Computed values

amorphous In2O3, O atom (bonded to 4 In; 3.19 Å from the defect) at interstitial H (charge -1; as H on metal; nearest metals In at 1.9 Å, In at 2.0 Å, In at 2.8 Å, In at 2.8 Å and In at 3.1 Å)
functional: r2SCAN
remark: such values missed their lab check; a learned potential made the glass; usually not the lowest form at this charge; includes a lasting rearrangement of the glass; the sign means little, as η is near 1
¹⁷O quadrupolar coupling constant C_Q: -2.46 MHz
electric field gradient asymmetry parameter: 0.99

aqueous Si–N cleavage of the Si(NHSiH3)2F-NHSiH3 cluster model of SiN_x with water as the reactant and H2SO4 as the promoter, reactants plus 3 explicit H2O, preformed etchant complex conc. 1 M, associative mechanism, alt. to lowest path found
functional: LC-ωPBE-D3(BJ)/SMD//B3LYP-D4
remark: this method missed its lab check; rough, as a constrained structure stands in for a saddle; ωB97M-V's Si-N barriers are far below those from measured etch rates
activation free energy at 25 °C (largest rise from the reactants or any earlier minimum): 74.3 kJ mol⁻¹

hexagonal boron nitride, Li_i defect
functional: r2SCAN+rVV10
Bader charge on Li for defect charge state q = +1: 0.89 e

triclinic ordered Hf0.5Zr0.5O2 in P-1, no. 2, Zn_Zr defect, alloy with an ordered atomic arrangement
functional: r2SCAN
remark: this charge state isn't settled
Bader charge on Zn for defect charge state q = +2: 1.37 e
Bader charge on Zn for defect charge state q = +1: 1.39 e

gaseous TaCl2(OEt), name: dichloro(ethoxo)tantalum
functional: B2GP-PLYP-D3(BJ)//ωB97X-D3(BJ)
remark: not checked against measurements
vertical ionization energy: 6.80 eV
adiabatic ionization energy (AIE): 6.69 eV
vertical electron affinity (VEA): 0.55 eV
EA (adiabatic): 0.77 eV
vertical detachment energy (VDE) of the anion: 1.12 eV

Cu(111) (clean surface), MoO2Cl2 adsorbed on a full inhibitor layer of ethanol (bound by EtOH → C2H5O* + ½ H2; 4.7 per nm²), less one molecule per cell,, cell footprint 1.48 nm²
functional: rev-vdW-DF2//r2SCAN+rVV10
remark: not checked against measurements; a better pose may have been missed; the inhibitors move aside, over an unknown barrier
molecular E_ads, negative for exothermic adsorption: -1.25 eV

amorphous Si3N4 with 4.3 NH2 and 4.3 NH per nm², methoxo(methyl)bis(methylcyclopentadienyl)hafnium adsorbed on a full inhibitor layer of acetylacetone (enol) (bound by Hacac + NH2* → C5H7O2* + NH3; 3.4 per nm²), 1.16 nm² cell
functional: transition-state theory on optB88-vdW//r2SCAN+rVV10
remark: not checked against measurements; one patch of a glass that a learned potential made; the slab has a lower form; with estimated vibrations
Arrhenius desorption activation energy of the intact molecule at 250 °C: 0.90 eV
log10(k_des/s⁻¹) for molecular desorption at 150 °C: 8.0
log10(k_des/s⁻¹) for molecular desorption at 250 °C: 10.1
log10(k_des/s⁻¹) for molecular desorption at 350 °C: 11.5

tetragonal P42/nmc ZrO2 with Ce substituting 12.5% of the cations, in-plane cell vectors of the polar phase's (111) plane scaled by +2% biaxial strain, own orientation of lowest energy, one special quasi-random Zr28Ce4O64 cell
functional: LDA
remark: not checked against measurements
average ion-clamped dielectric constant ε∞: 5.86

distorted cubic TaN(100) without adsorbates, O atom (in C3H5O2; bonded to C, and to Ta of the surface; one of 2 alike) of reacted EtCOOH (split into C3H5O2 (on Ta) and H (on Ta)), surface concentration Γ = 0.65 nm⁻²
functional: PBEsol ΔSCF on r2SCAN+rVV10 geometries
remark: not checked against measurements; the thin slab distorts; the surface is metastable, as it has a lower form; the slab is probably too thin, so it may be 0.4 eV off; other products may be lower
core-level O 1s binding-energy shift (relative to O bonded to C in gaseous EtCOOH, after adding the adsorbate-free surface's work function): -2.15 eV

amorphous Al2O3 surface bearing 7.2 OH groups per nm², reaction Mo(CO)6 → Mo(CO)5* + CO at a full inhibitor layer of methanesulfonic acid (bound by MeSO3H + OH* → CH3SO3* + H2O; 3.6 per nm²), cell footprint 1.11 nm²
functional: HSE06-D3(BJ)//r2SCAN+rVV10
remark: not checked against measurements; an unconfirmed saddle; one patch of a glass that a learned potential made; the slab has a lower form
transition-state energy relative to the separated reactants: 2.41 eV
activation energy Ea referenced to the adsorbed state: 2.96 eV

Hf(OEt)4 adsorbed on W(110), with half a layer of O in threefold hollows (2×1), molecular adsorption, coverage 0.59 nm⁻²
functional: r2SCAN+rVV10
remark: not checked against measurements; counts from the monomer, though the vapour can be largely dimers
adsorbate binding energy Eb (more negative = stronger binding): -2.90 eV

Si32P4O74 model of phosphosilicate glass with one phosphorus atom per eight silicon atoms, one Kr atom
functional: r2SCAN on r2SCAN+rVV10 geometries
remark: not checked against measurements; the glass is a bond-switching model; in some cells the gas only turns or shifts at the saddle, or counted from a lower form of the glass
overall permeation barrier along the optimal minimum-energy path (MEP) through the glass, referenced to the isolated gas species (5-cell median): 1.82 eV
diffusion energy barrier ΔE_diff (top of the easiest pathway through the glass, with the lowest-energy site as zero), median value for 5 cells: 1.74 eV

reaction cyclo[C(CH3)(NCH3)N(CH3)Si]* → SiN(C(CH3)(NCH3))(CH3)* on Ir(111)
functional: harmonic transition-state theory on rev-vdW-DF2
remark: this method missed its lab check on barriers
base-10 logarithm of the forward reaction rate constant in s⁻¹ at 200 °C: 8.3
base-10 logarithm of the forward reaction rate constant in s⁻¹ at 300 °C: 9.0
base-10 logarithm of the forward reaction rate constant in s⁻¹ at 400 °C: 9.6
log10 of the reverse rate constant in s⁻¹ at 300 °C: 7.1

silicon, Ga_Si–C_i center, charge -1, atom: Si with 1 C at 1.81 Å, 3 Si at 2.33 to 2.47 Å and 1 Ga at 2.60 Å, 1.8 Å from the defect
functional: HSE06 ΔSCF on r2SCAN geometries
remark: such values missed their lab check; one k-point can split like atoms by about 0.3 eV; the frozen core may make Si's shifts 10 to 20% too large
Si 2p BE shift vs. pristine crystal: -0.22 eV

uncovered Ru(0001) compared with a SiOCH surrogate, methylated amorphous SiO2 carrying 2.8 Si-bound CH3 and 1.4 OH per nm², initial uptake of (2,4-dimethylpentadienyl)(ethylcyclopentadienyl)ruthenium after the inhibitor acetylacetone (enol) (100 Pa; a layer with a one-molecule gap in each cell wherever it stays), precursor pressure at the surface 10 Pa
functional: transition-state theory on optB88-vdW//r2SCAN+rVV10 (no better than guessing on published processes)
remark: r2SCAN+rVV10 missed its lab check on sticking probabilities; first steps on ideal surfaces, not a film's selectivity; one patch of a glass that a learned potential made; the limits are for a further step that takes 1 s or no time; the slab may have a lower form; this approach missed its lab check on selectivity; uptake on Ru(0001) may be too high; uptake on SiOCH may be too low
lower bound on log10 of the ratio of uptake rates, Ru(0001) to SiOCH, at 150 °C: 7.4
upper end of the range of log10(rate on Ru(0001) / rate on SiOCH) for uptake at 150 °C: 8.9

bare CoSi2(111), ending in a Si-Co-Si trilayer, Cl atom (in CH3Cl2Si; bonded to Si, and to Si of the surface) of reacted SiMeCl3 (split into CH3Cl2Si (on Co and Si) and Cl (on Co and Si)), coverage 0.91 per nm²
functional: RPBE ΔSCF on r2SCAN+rVV10 geometries
remark: not checked against measurements; other products may be lower
core-level Cl 2p3/2 binding-energy shift (relative to Cl bonded to Si in gaseous SiMeCl3, after adding the adsorbate-free surface's work function): -2.11 eV

[Sc(NH3)(H2O)7]³⁺ dissolved in water, SAP geometry, singlet spin state
functional: ωB97M-V/SMD//B3LYP-D4 with no outer waters
Sc–NH3 Wiberg bond index: 0.37
minimum scandium–water Wiberg bond index: 0.29
highest Wiberg bond index (WBI) between Sc and a coordinated water molecule: 0.34

Ca-Hf co-doped wurtzite Al0.67Sc0.33N with 2.08% Ca and 2.08% Hf on the cation sites, σ = 0, single SQS configuration, Al30Sc16HfCaN48
functional: HSE06
remark: the same calculation in r2SCAN+rVV10 missed its lab check
ordinary component of the high-frequency dielectric tensor, E ⊥ c: 4.80
high-frequency relative permittivity ε∞ along c: 5.03

gaseous BrNO, name: nitrosyl bromide
functional: ωB97M-V//ωB97X-D3(BJ)
remark: not checked against measurements
vertical ionization energy: 10.47 eV
adiabatic ionization energy (AIE): 9.81 eV
vertical electron affinity (VEA): 1.44 eV
adiabatic electron affinity (AEA) with the anion as a loose complex of fragments: 2.40 eV

gas-phase EI fragmentation SiF(OSiH3) + e⁻ → [SiH3O]⁺ (rearrangement ion) + SiF + 2e⁻
functional: r2SCAN-D4//ωB97X-D3(BJ)
remark: not checked against measurements
Eth (thermochemical, 0 K): 11.84 eV

tetragonal (P42/nmc) Hf0.5Zr0.5O2 with La on 6.25% of the cation sites and compensating vacancies on 1.56% of the O sites, clamped to the polar phase's (111) plane at 0% biaxial strain, in its own lowest orientation, one quasi-random Hf15Zr15La2O63 cell
functional: r2SCAN+rVV10
remark: not checked against measurements; the tetragonal cell is distorted, and is tetragonal only on average
pseudocubic short-axis length: 5.109 Å
pseudocubic lattice parameter bpc, with apc ≤ bpc ≤ cpc: 5.119 Å
longest cell edge in the pseudocubic setting: 5.222 Å

Si0.5Ge0.5(100)-(2×1), with one F on each dimer atom, etch step (*Si)2GeF2 + F(g) → (*Si)GeF3 + *Si• (F• breaking the Ge-Si back bond, from the Ge side; once the site has reacted with 1 F2), initial Ge site coordination: 2 F at 1.72/1.77 Å + 2 Si at 2.39/2.40 Å, A_cell = 1.22 nm²
functional: RPBE//r2SCAN+rVV10
remark: r2SCAN+rVV10 missed its lab check on barriers; a barrierless path may exist; a lower path may exist; one random arrangement of the alloy; semilocal DFT tends to lower or remove radicals' barriers; the etchant has already bound at the start; the path was followed in a higher electronic state; the saddle may be that of another motion
transition-state energy relative to the separated reactants: -2.33 eV

gaseous Ta(NtBu)(OH)2, name: (tert-butylimido)dihydroxotantalum
functional: binary-encounter-Bethe (BEB) theory on Hartree-Fock orbitals with an ωB97M-V threshold
remark: not checked against measurements; Hartree-Fock's electronic state may differ from DFT's
Maxwellian EII rate coefficient at kT_e = 2 eV: 6.8e-16 m³/s
Maxwellian EII rate coefficient at kT_e = 3 eV: 4.5e-15 m³/s
Maxwellian EII rate coefficient at kT_e = 5 eV: 2.7e-14 m³/s
Maxwellian EII rate coefficient at kT_e = 10 eV: 1.4e-13 m³/s

amorphous HfO2 surface bearing 6.7 OH groups per nm², tetrakis(tert-butoxo)hafnium adsorbed on a full inhibitor layer of bis(dimethylamino)dimethylsilane (bound by SiMe2(NMe2)2 + H* → SiC4H12N* + C2H7N; 1.7 per nm²), 1.19 nm² surface unit cell, gas-phase pressure of 10 Pa
functional: transition-state theory on r2SCAN+rVV10
remark: not checked against measurements; crowded by its periodic images; one patch of a glass that a learned potential made; with estimated vibrations
log10 θeq of the intact molecule at 250 °C, neglecting reactions: -6.7

L12 ZrIr3, geometry optimized at the r²SCAN level
functional: r2SCAN+SOC + Boltzmann transport with a constant mean free path
remark: the same calculation in r2SCAN missed its lab check
apparent carrier density 1/(e·abs(⟨RH⟩)) at 295 K: 3.78 ×10²² cm⁻³
carrier Hall mobility normalised to a mean free path of 1 nm at 295 K: 1.87 cm² V⁻¹ s⁻¹

wurtzite ZnO with Ca on 8.33% of the cation sites, (0001) film at -1% biaxial strain, one quasi-random Zn44Ca4O48 cell
functional: r2SCAN+rVV10
(Z*11 + Z*22)/2 of Zn, mean, with axis 3 along c: 2.06 e
Z*33(Zn), mean, with axis 3 along c: 2.12 e
(Z*11 + Z*22)/2 of Ca, mean, with axis 3 along c: 2.29 e
Z*33(Ca), mean, with axis 3 along c: 2.34 e
(Z*11 + Z*22)/2 of O, mean, with axis 3 along c: -2.08 e
Z*33(O), mean, with axis 3 along c: -2.14 e

HfO2/SiO2 on strained Si0.5Ge0.5(001) with the in-plane lattice constant of Si, Si atom (bonded to 2 O at 1.63 to 1.65 Å and 2 Ge at 2.34 to 2.39 Å; 0.5 Å into the Si0.5Ge0.5 from the Si0.5Ge0.5/SiO2 interface at the channel's upper face) in a stack
functional: r2SCAN ΔSCF on HSE06 geometries
remark: atoms' shifts narrowly missed their lab check; one small model of the interface; the alloy is an ordered stand-in; the frozen core made Si's shifts 12% too large in test molecules
Si 2p CLS vs. mean BE inside Si0.5Ge0.5: 1.75 eV

aqueous-phase redox equilibrium [RuF3(H2O)3]⁺ + e⁻ ⇌ [RuF3(H2O)3]⁰
functional: PBE0-D3(BJ)/SMD//B3LYP-D4 with 12 explicit outer waters
remark: the method's mean absolute error on like measurements is 0.19 V
E°_red (vs. SHE): 1.04 V

SiI4* -> SiI3* + I* on δ-Ni2Si(100) with Ni termination, in the b < a < c setting
functional: rev-vdW-DF2
remark: the saddle has no imaginary mode on a rigid slab; the barrier may be too low, as DFT didn't follow the whole path; it probably has a faster way to split; the saddle is mainly another motion than the bond's breaking
Si-I bond length in the transition state (breaking bond): 2.59 Å
Bader charge on the adsorbate in the transition state (net): -0.04 e
ZPE correction to the forward barrier: -0.01 eV

wurtzite AlN with Si on 18.8% of the cation sites and compensating vacancies on 6.25% of the cation sites, stress-free, one quasi-random Al36Si9N48 cell, lowest unconstrained path found for polarization reversal in 48 formula units
functional: r2SCAN+rVV10
remark: not checked against measurements
polarization switching barrier: 77.2 meV per formula unit

Ru self-diffusion in bulk hcp Ru
functional: RPBE
remark: the same calculation in r2SCAN missed its lab check
V_Ru formation energy: 2.72 eV
energy of formation of a Ru self-interstitial: 8.13 eV

monoclinic yttrium aluminum nitride (YAl3N4) in Cm, no. 8, Si_Al defect, ordered compound, not a random alloy, Wyckoff site 2a, 4 × N at d_avg = 1.96 Å
functional: DD-RSH-CAM
shortest Si–N bond length, q = +1: 1.78 Å
Si off-site displacement, q = +1: 0.14 Å
shortest Si–N bond length, q = -1: 1.80 Å
Si off-site displacement, q = -1: 0.32 Å